Calculated properties

compound; case; theory; remark; result
the reaction TiNF2* → TiNF* + F* on N/Ti-terminated TiN(100); -; rev-vdW-DF2; this method missed its lab check; transition-state energy relative to the adsorbed reactant 2.03 eV
surface dissociation step Hf(NH)Br₂* + * → Hf(NH)Br* + Br* on Hf/N-terminated HfN(100); -; RPBE//rev-vdW-DF2; the program warned about an electronic state; transition-state energy relative to the adsorbed reactant 0.40 eV
AlCl₃* → AlCl₂* + Cl* on the Al-terminated Al₃Ti(110) surface; -; RPBE//rev-vdW-DF2; -; "transition-state energy relative to the adsorbed reactant 0.25 eV; transition-state energy referenced to the vapor-phase reactant -0.97 eV"
loss of one F atom from adsorbed OC(O)CFO to the Cu(111) surface, leaving OC(O)CO* and F*; -; optB88-vdW//rev-vdW-DF2; the same calculation in rev-vdW-DF2 missed its lab check; transition-state energy relative to the adsorbed reactant 1.03 eV
the reaction SiI3CH2CHCH2* → SiI2CH2CHCH2* + I* on Ni/Si-terminated NiSi(111); -; r2SCAN+rVV10//rev-vdW-DF2; the same calculation in rev-vdW-DF2 missed its lab check; "transition-state energy relative to the adsorbed reactant 0.35 eV; transition-state energy referenced to the vapor-phase reactant -1.79 eV"
SiBrCl* → SiBr* + Cl* on the Si-terminated TaSi₂(101̄2) surface; -; optB88-vdW//rev-vdW-DF2; "the same calculation in rev-vdW-DF2 missed its lab check; the saddle is mainly another motion than the bond's breaking"; transition-state energy relative to the adsorbed reactant 0.31 eV
loss of one H atom from adsorbed Rh(C₂H₅)(PF₃)₂ to the Rh(111) surface, leaving Rh(C₂H₄)(PF₃)₂* and H*; -; r2SCAN+rVV10//rev-vdW-DF2; "the same calculation in rev-vdW-DF2 missed its lab check; the slab's lower magnetic state isn't used"; transition-state energy relative to the adsorbed reactant 0.58 eV
C₂H₆* → C₂H₅* + H* on the Al-terminated θ-CuAl₂(001) surface; -; RPBE//rev-vdW-DF2; -; "transition-state energy relative to the adsorbed reactant 1.58 eV; transition-state energy referenced to the vapor-phase reactant 1.67 eV"
reaction Mo((CH3)3CN)2(N(CH3)2)(NH)* → Mo((CH3)3CN)2(HN(CH3)2)N* on Mo/N-terminated β-Mo2N(001); -; rev-vdW-DF2; "this method missed its lab check; the program warned about an electronic state; a much lower path may exist"; transition-state energy relative to the adsorbed reactant 2.09 eV
reaction MoH2Cp2* → MoHCp2* + H* on Mo(110) precovered with 1.1 (Cp) per nm²; 1.75 nm² of surface per periodic cell; rev-vdW-DF2; "this method missed its lab check on clean surfaces' barriers; it may split as it lands; the barrier may be far too high, as the path may not begin at the reactant's lowest pose; only an estimate, as no saddle converged"; transition-state energy relative to the adsorbed reactant 0.36 eV
reaction HCHO(a) → CH₂(a) + O(a) on Al-terminated γ-TiAl(110); -; optB88-vdW//rev-vdW-DF2; "the same calculation in rev-vdW-DF2 missed its lab check; a structure isn't fully relaxed"; "transition-state energy relative to the adsorbed reactant 0.62 eV; transition-state energy referenced to the vapor-phase reactant -1.63 eV"
the reaction CHC* → C2* + H* on Si-terminated IrSi(011) (axes b < a < c); -; r2SCAN+rVV10//rev-vdW-DF2; the same calculation in rev-vdW-DF2 missed its lab check; transition-state energy relative to the adsorbed reactant 2.15 eV
surface decomposition of SiHCl₂* to SiHCl* + Cl* on the Si termination of TiSi₂(111) in the C54 phase; -; rev-vdW-DF2; this method missed its lab check; transition-state energy relative to the adsorbed reactant 0.17 eV
ethylcyclopentadienyl dissociation to cyclo[C(CHCH₃)CHCHCHCH] + H (all species adsorbed on Ru(0001)); -; rev-vdW-DF2; this method missed its lab check; transition-state energy relative to the adsorbed reactant 0.17 eV
the reaction cyclo[C(CH2CH3)CH2CH2CHCH]* → EtCpH* + H* on Ir(111); EtCpH: 1-ethylcyclopentadiene; rev-vdW-DF2; this method missed its lab check; transition-state energy relative to the adsorbed reactant 0.31 eV
reaction (Cp)* → cyclo[CCHCHCHCH]* + H* on Ru/Si-terminated CsCl-type RuSi(110); -; r2SCAN+rVV10//rev-vdW-DF2; "the same calculation in rev-vdW-DF2 missed its lab check; the barrier may be too low, as DFT didn't follow the whole path"; transition-state energy relative to the adsorbed reactant 1.17 eV
Co(CO)₃(NO)* → Co(CO)₂(NO)* + CO* on Si-terminated CoSi₂(111) with 16.1 preadsorbed Si atoms/nm²; 1.12 nm² of surface per periodic cell; RPBE//rev-vdW-DF2; the reactant is unbound in this method, so this means little; transition-state energy relative to the adsorbed reactant 1.05 eV
the reaction AlH(N(CH3)3)* → Al(N(CH3)3)* + H* on Al/Ni-terminated NiAl(110); -; optB88-vdW//rev-vdW-DF2; the same calculation in rev-vdW-DF2 missed its lab check; transition-state energy relative to the adsorbed reactant 0.31 eV
reaction Mo((CH3)3CN)(N(CH3)2)2* → Mo(N(CH3)2)2* + (CH3)3CN* on Si-terminated Mo3Si(110); -; RPBE//rev-vdW-DF2; -; transition-state energy relative to the adsorbed reactant 1.34 eV
loss of one Cl atom from adsorbed SiHCl to the Ni(111) surface, leaving SiH* and Cl*; -; optB88-vdW//rev-vdW-DF2; the same calculation in rev-vdW-DF2 missed its lab check; transition-state energy relative to the adsorbed reactant 0.13 eV
SiHI₂(ads) → SiHI(ads) + I(ads) on Si-terminated tetragonal MoSi₂(112); -; r2SCAN+rVV10//rev-vdW-DF2; the same calculation in rev-vdW-DF2 missed its lab check; transition-state energy relative to the adsorbed reactant 0.09 eV
cyclo[C(CHCH₂)CHCHCHCH]* + * → cyclo[C(CHCH)CHCHCHCH]* + H* on CoAl(110) (Al/Co-terminated); -; r2SCAN+rVV10//rev-vdW-DF2; "the same calculation in rev-vdW-DF2 missed its lab check; the slab's lower magnetic state isn't used"; transition-state energy relative to the adsorbed reactant 0.35 eV
CH₃NCCH* → CH₃N* + CHC* on Al-terminated RuAl(100); -; r2SCAN+rVV10//rev-vdW-DF2; the same calculation in rev-vdW-DF2 missed its lab check; transition-state energy relative to the adsorbed reactant 1.24 eV
the reaction AlHBr* → AlBr* + H* on Al/Sc-terminated Al3Sc(111); -; rev-vdW-DF2; this method missed its lab check; transition-state energy relative to the adsorbed reactant 0.40 eV